Computed values

## AgCuAl2Te4 in #121
SOGGA results
formation enthalpy: -0.22 eV atom⁻¹

## Na2Li2ZrO4 in #12
hybrid DFT (HSE06) results
formation enthalpy: -2.42 eV atom⁻¹